Calculated properties

crystal  system  functional  remark  nearest nonbonded approach of adsorbate C to surface Hf [Å]  largest Δr(Ni–C) upon adsorption [Å]  largest Δd(C-C) on adsorption [Å]
NiCp2 adsorbed on fluorinated monoclinic HfO2(-111), with 18.3 F per nm²  coverage 0.76 per nm², intact  r2SCAN+rVV10  the surface is metastable, as it has a lower form; a bond of the surface opens  3.42  -0.023  0.011